Calculated properties

According to hybrid DFT (HSE06), CuPd2Zr (I4/mmm, No. 139) has a lowest optical phonon at the zone centre (negative if imaginary) of 135.6 cm⁻¹.

At the HSE12s level, GdKO2 (R-3m, No. 166) shows a calculated band gap of 2.38 eV.

At the DFT (r2SCAN) level, CdN2Si (I-42d, No. 122) (under 4 GPa) (remark: without LO-TO splitting) shows a highest zone-center phonon frequency of 944 cm⁻¹.

According to MS0, SrCu2GeS3Se (P1) has a calculated band gap of 1.33 eV.

According to hybrid DFT (HSE06), InAl2B2N5 (Imm2) has a density of 4.742 g/cm³, a mean distance to the nearest neighbour of 1.712 Å, a lattice constant a of 2.906 Å, a lattice constant b of 14.38 Å, a lattice constant c of 4.366 Å and a mean distance from the In site to its 4 nearest neighbours of 2.095 Å.

According to DFT-PBEsol, Al4Ti5Zn (P4/mmm, No. 123) has an elastic constant C33 of 167.0 GPa, an elastic constant C44 of 115.9 GPa, a Poisson's ratio (Hill average) of 0.276, a longitudinal speed of sound in a polycrystal of 6.838 km/s, a transverse speed of sound in a polycrystal of 3.805 km/s and an elastic Debye temperature of 505.1 K.

According to r2SCAN+rVV10, HfS6Sn2 (R-3, No. 148) (under 2 GPa) has a volume of 21.8 Å³ per atom.

According to DFT (r2SCAN), NiO2Sn (P6_3/mmc, No. 194) (remark: not the ground state) has a volume of 12.6 Å³ per atom.